Calculated properties

Task: estimate the r2SCAN meta-GGA result for SrCr₆Ge₆ [#38].
Answer: average partial charge on strontium by Bader partitioning 1.27 e, average partial charge on chromium by Bader partitioning 0.54 e and average partial charge on germanium by Bader partitioning -0.75 e